PBEsol run on TiSnO4 (space group F-43m, #216), Sb_Ti, substituted fraction x = 1/4 finished: M_tot per cell = 0.999 μ_B, highest spin magnetic moment among all atomic sites = 0.183 μ_B
r²SCAN run on ScBiAl2O6 (space group R3, #146), neutral V_Sc, 40-atom supercell (remark: doubtful: two programs disagree under PBEsol) finished: M_tot per cell = 3.001 μ_B
PBE run on NbFeSb (niobium iron antimonide) (space group F-43m, #216), Zr_Nb, substituted fraction x = 1/8 (remark: doubtful) finished: M_tot per cell = 0.407 μ_B, highest spin magnetic moment among all atomic sites = 0.074 μ_B
r²SCAN run on EuGe2-type strontium digermanide, neutral N_i, 27-atom supercell (remark: doubtful) finished: M_tot per cell = 0.329 μ_B, highest spin magnetic moment among all atomic sites = 0.077 μ_B
r²SCAN+D3(BJ) run on ordered InP0.4As0.2Sb0.4 (space group Cm, #8), neutral V_In (next to 1 P and 3 Sb), 30-atom supercell (remark: doubtful: the moment doesn't fit the electron count, so bands are partly filled on this k-mesh) finished: M_tot per cell = 0.778 μ_B, highest spin magnetic moment among all atomic sites = 0.259 μ_B
LDA run on ordered In0.75Ga0.125Al0.125N (space group P3m1, #156), neutral N_i, 32-atom supercell (remark: doubtful) finished: M_tot per cell = 0.312 μ_B, highest spin magnetic moment among all atomic sites = 0.082 μ_B
PBEsol run on Si3Ge2Sn (space group P3m1, #156), neutral H_i, (0001) biaxial strain ε = +1% (indexed on the ordered crystal's axes), 24 atoms per cell (remark: doubtful) finished: M_tot per cell = 0.208 μ_B, highest spin magnetic moment among all atomic sites = 0.018 μ_B
MS2 run on KNbO3 (potassium niobate) (space group Pm, #6), neutral V_Nb, 30-atom supercell finished: M_tot per cell = 1 μ_B, highest spin magnetic moment among all atomic sites = 0.810 μ_B
PBE run on w-indium nitride, neutral V_In, 36-atom supercell at -1.5% (0001) epitaxial strain (remark: doubtful: the moment doesn't fit the electron count, so bands are partly filled on this k-mesh) finished: M_tot per cell = 2.854 μ_B, highest spin magnetic moment among all atomic sites = 0.452 μ_B
HSE06 run on Si (silicon) (space group R-3m, #166), neutral V_Si, 32-atom supercell at +1% (111) epitaxial strain (remark: doubtful) finished: M_tot per cell = 0.500 μ_B, highest spin magnetic moment among all atomic sites = 0.095 μ_B
PBE run on Sr2Hf7O16 (space group R-3, #148), Nb_Hf (6-fold site), substituted fraction x = 1/7 (remark: doubtful) finished: M_tot per cell = 0.997 μ_B, highest spin magnetic moment among all atomic sites = 0.663 μ_B
LDA run on ordered AlTa0.25Nb0.75O4 (space group Immm, #71), neutral V_Al (site 1 of 2), 24-atom supercell (remark: doubtful: the moment doesn't fit the electron count, so bands are partly filled on this k-mesh) finished: M_tot per cell = 2.539 μ_B, highest spin magnetic moment among all atomic sites = 0.394 μ_B
r²SCAN run on Ni2SbPS6 (space group P31m, #157), Cu_Ni, doped with 25% copper (remark: doubtful: the moment doesn't fit the electron count, so bands are partly filled on this k-mesh) finished: M_tot per cell = 3.875 μ_B, highest spin magnetic moment among all atomic sites = 0.894 μ_B
PBE run on ordered Si0.625Ge0.375 (space group P-43m, #215), In_Si (next to 4 Si), doped with 20% indium (remark: doubtful) finished: M_tot per cell = 0.312 μ_B, highest spin magnetic moment among all atomic sites = 0.026 μ_B
PBEsol run on Li2NaAgS2 (space group P-4m2, #115), Zn_Li (site 2 of 2), substituted fraction x = 1/8 (remark: doubtful) finished: M_tot per cell = 0.011 μ_B, highest spin magnetic moment among all atomic sites = 0.003 μ_B
PW91 run on rock-salt CsCl (space group Fm-3m), S substituting for Cl, 1 in 16 finished: M_tot per cell = 1 μ_B, highest spin magnetic moment among all atomic sites = 0.492 μ_B